GLLB-SC gives Ge4SeTe3 in Pmc21 a computed band gap of 0.78 eV.
r2SCAN predicts that niobium(II) oxide (NbO) in Pm$\bar{3}$m, No. 221 (under uniaxial strain of +1.5% in the [111] direction) has a lattice constant a of 4.226 Å, a density of 7.190 g/cm³, a mean distance to the nearest neighbour of 2.113 Å, a shortest distance from O to its first shell of neighbours of 2.113 Å, a longest distance from O to its first shell of neighbours of 2.113 Å and a mean transverse strain of -0.444 %. Experiment gives unstrained NbO (Pm-3m) a = 4.211 Å (X-ray diffraction). Experiment gives unstrained NbO (cubic, Pm-3m) a density of 7.3 g/cm³ (theoretical density).